First-principles data

Task: estimate the GGA-PBEsol result for TaNb2VN4(11-20) (P3m1) (4.3 Å slab).
Answer: mean nearest-neighbour distance 2.041 Å, z_max − z_min of the slab's atomic positions 2.780 Å and shortest interatomic distance 1.937 Å

Task: estimate the r2SCAN meta-GGA result for a neutral Si vacancy (V_Si) (site 2 of 6) in ordered Sn0.3Ge0.1Si0.6 (Cm) (simulation box of 30 atoms) (remark: doubtful: a label or description may not fit the structure that was computed).
Answer: average nearest-neighbor outward relaxation at the defect site -0.585 Å and displacement d_max of the most displaced host atom 2.157 Å